* AgCuZnGeTe4 (space group I-4), Cd substituting for Zn, 1 in 5: r2SCAN+SOC near-Fermi-level density of states (DOS, window half-width ≈ 0.4 eV) 0.123 states/eV per atom
* D019 Mg3Y (space group #194), Mg_Y⁰ defect, 24-atom simulation cell: HSE06 hybrid DFT near-Fermi-level density of states (DOS, window half-width ≈ 0.4 eV) 0.573 states/eV per atom
* GaAl5 (space group #164): r2SCAN meta-GGA near-Fermi-level density of states (DOS, window half-width ≈ 0.4 eV) 0.378 states/eV per atom
* Y4FeZn3 (space group #123): DFT (PBEsol) near-Fermi-level density of states (DOS, window half-width ≈ 0.4 eV) 1.032 states/eV per atom, spin polarisation of the electronic states near the Fermi level -26.97 %, largest single-site spin moment (m_max) 1.597 μ_B